First-principles data

At the PET-OMat-S (machine-learned potential) level, CdZn2SeTe2 (Cm) (+1.2% biaxial strain in the (010) plane) shows a mean atomic volume of 30.0 Å³ per atom.
According to PET-OMat-S (machine-learned potential), CuNiSe<sub>2</sub> (P3m1) has an elastic constant C<sub>44</sub> of 5.27 GPa, a VRH Poisson's ratio of 0.458, an aggregate compressional wave velocity V<sub>P</sub> of 3.721 km s⁻¹, a v<sub>t</sub> (polycrystal) of 1.041 km s⁻¹ and a Debye temperature from elastic constants of 130.6 K.
At the revTPSS level, TiNbRu<sub>2</sub> (P4/mmm) (+2.4% [110]/[001] shear strain) shows a D(E) averaged from about 0.2 eV below to about 0.2 eV above E<sub>F</sub> of 0.772 states/eV per atom and an avg. Fermi velocity v<sub>F</sub> of 3.329 10⁵ m/s.
According to GGA-PBE, Na3As-type rubidium arsenide (under biaxial strain of +2% in the (0001) plane, other dimensions fixed) has an average nearest-neighbor distance of 3.577 Å, a shortest Rb–X distance (X in the first shell) of 3.557 Å and a maximum first-shell bond length around rubidium of 4.096 Å.